First-principles data

CuInP<sub>2</sub>S<sub>6</sub>-type monolayer of CuInP<sub>2</sub>Se<sub>6</sub>, +2% in-plane biaxial strain, relaxation started from the polar phase, upward polarization by PBEsol with spin-orbit coupling (remark: not checked against measurements) -> calculated VBM–CBM gap 0.86 eV
(111)-oriented BaTiO<sub>3</sub>/BaSnO<sub>3</sub> perovskite superlattice, 1 and 1 cation planes in turn, stress-free, space group Fm-3m by r²SCAN+rVV10 (remark: not checked against measurements) -> calculated VBM–CBM gap 3.44 eV
HfS<sub>2</sub>/CuGaP<sub>2</sub>Se<sub>6</sub> heterostructure (monolayer on polar monolayer), polar layer strained into a √3×√3 on 1×1 coincidence cell at 30° rotation, its side without copper facing HfS<sub>2</sub> and its dipole pointing the opposite way by HSE06 on r²SCAN+rVV10 geometries (remark: not checked against measurements) -> calculated VBM–CBM gap 1.40 eV
monoclinic (P21/c) Hf0.75Zr0.25O2 with Al on 6.25% of the cation sites and compensating vacancies on 1.56% of the O sites, stress-free, one quasi-random Hf23Zr7Al2O63 cell by HSE06 (remark: not checked against measurements) -> calculated VBM–CBM gap (counting any defect levels) 5.59 eV